Formula  System  Functional  Remark  Mean Si ECoN  Mean Si bond distance [Å]  Average Bader charge on the silicon atoms [e]  Average change in host bond vectors far from the dopant sites [Å]
isolated slab with 6 metal-atom layers built from bulk P42/nmc ZrO₂ in the (101) orientation  indexed on a 3.6 × 3.6 × 5.2 Å cell, with 2 H2O taken up on each face, doped with 1 Si for Zr per 45 Å² cell, dopants in the outermost cation layer  r2SCAN+rVV10  not checked against measurements  4.0  1.666  3.21  0.02